First-principles data

Task: estimate the DFT-PBEsol result for BaMgC<sub>4</sub> (Cmmm).
Answer: energy of formation 0.44 eV per atom

Q: What does MS-PBEl give for HfNi<sub>2</sub>Si<sub>2</sub> (I4/mmm)?
A: The energy of formation is -0.72 eV per atom.

Task: estimate the DFT (LDA) result for ZrCuGaAl (Pmmm).
Answer: energy of formation -0.48 eV per atom

Task: estimate the DFT-r2SCAN result for Li2Mg2SbBi (P4mm).
Answer: energy of formation -0.55 eV per atom

Q: What does DFT-HSE06 give for ordered In<sub>0.25</sub>Ga<sub>0.75</sub>Sb<sub>0.25</sub>As<sub>0.75</sub> (Pm)?
A: The energy of formation is -0.36 eV per atom.

Task: estimate the DFT-PBEsol result for LuCuSe<sub>2</sub> (R-3m).
Answer: energy of formation -1.00 eV per atom

Task: estimate the RPA@r2SCAN result for Na<sub>2</sub>SiTeO<sub>6</sub> (R3).
Answer: energy of formation -2.03 eV per atom

Task: estimate the DFT-PBEsol result for ordered Ga<sub>0.75</sub>Al<sub>0.25</sub>As<sub>0.25</sub>Sb<sub>0.5</sub>P<sub>0.25</sub> (Pm).
Answer: energy of formation -0.24 eV per atom

Q: What does PET-OMAD-S (machine-learned potential) give for LiAgPtSn (F-43m)?
A: The energy of formation is -0.43 eV per atom.

Task: estimate the optB88-vdW result for ordered Ti<sub>3</sub>Mo<sub>0.5</sub>W<sub>0.5</sub>Co<sub>2</sub> (I4/mmm).
Answer: energy of formation -0.31 eV per atom

Task: estimate the MS0 result for Sc4Co (I4/m) (remark: doubtful: it includes the strain energy of another functional's geometry).
Answer: energy of formation -0.13 eV per atom

Q: What does WC give for ordered Sc<sub>1.5</sub>Al<sub>1.5</sub>NO<sub>3</sub> (C2/m) (remark: doubtful: it includes the strain energy of another functional's geometry)?
A: The energy of formation is -2.77 eV per atom.

Task: estimate the MS2 result for BeZn<sub>2</sub>CdSeTe<sub>3</sub> (Pm) (remark: doubtful: it includes the strain energy of another functional's geometry).
Answer: energy of formation -0.45 eV per atom

Task: estimate the DFT-r2SCAN result for BaSr<sub>3</sub>O<sub>3</sub> (R3m).
Answer: energy of formation -2.31 eV per atom

Q: What does r2SCAN+SOC give for Sc<sub>2</sub>SnSe<sub>4</sub> (C2/m)?
A: The energy of formation is -1.49 eV per atom.

Q: What does GAM give for CuAgSn (R-3m)?
A: The energy of formation is 0.20 eV per atom.

Task: estimate the DFT (LDA) result for Ba<sub>2</sub>LuPO<sub>6</sub> (Fm-3m).
Answer: energy of formation -3.25 eV per atom

In the lab, Ba2SiO4 (Pnma) shows a formation enthalpy of -2287.8 kJ/mol (298 K).
Q: What does DFT-PBEsol give for orthorhombic Ba2SiO4 (Pnma)?
A: The energy of formation is -3.08 eV per atom.

Task: estimate the DFT-PBEsol result for Na<sub>2</sub>Ag<sub>2</sub>ThS<sub>4</sub> (C2/m).
Answer: energy of formation -1.11 eV per atom

Q: What does PET-MAD-S 1.6 (machine-learned potential) give for KCdTlCl6 (P312)?
A: The energy of formation is -1.39 eV per atom.

Q: What does MACE-MPA-0 (machine-learned potential) give for La<sub>2</sub>Si<sub>3</sub> (Imm2)?
A: The energy of formation is -0.66 eV per atom.

Task: estimate the optPBE-vdW result for Mg<sub>2</sub>Au<sub>3</sub>Sb (P-3m1).
Answer: energy of formation -0.39 eV per atom

Q: What does LAK give for HfNb<sub>2</sub>Ru<sub>3</sub> (P4/mmm)?
A: The energy of formation is -0.47 eV per atom.

Task: estimate the DFT-HSE06 result for Ti<sub>4</sub>InMgC<sub>2</sub> (P-6m2) (remark: doubtful: it includes the strain energy of another functional's geometry).
Answer: energy of formation -0.69 eV per atom

Task: estimate the DFT (LDA) result for Cs<sub>2</sub>RbI<sub>3</sub> (P-3m1).
Answer: energy of formation -2.00 eV per atom

Q: What does PET-OMat-S (machine-learned potential) give for TiNi<sub>4</sub>Ga (F-43m)?
A: The energy of formation is -0.35 eV per atom.

Q: What does MS1 give for Ca<sub>2</sub>OS (R-3m)?
A: The energy of formation is -2.54 eV per atom.

Q: What does DFT-r2SCAN give for VTa<sub>3</sub>CN<sub>3</sub> (P3m1)?
A: The energy of formation is -1.06 eV per atom.

Q: What does rMS-RPBEl give for K2Pd3Se4 (Fmmm)?
A: The energy of formation is -0.71 eV per atom.

Q: What does DFT-PBEsol give for AlSnS<sub>2</sub> (R-3m)?
A: The energy of formation is -0.80 eV per atom.

Q: What does DFT-r2SCAN give for Cu2HgGeTeSSe2 (P1)?
A: The energy of formation is -0.27 eV per atom.

Q: What does DFT-r2SCAN give for GaAl4PSb4 (R3m)?
A: The energy of formation is -0.30 eV per atom.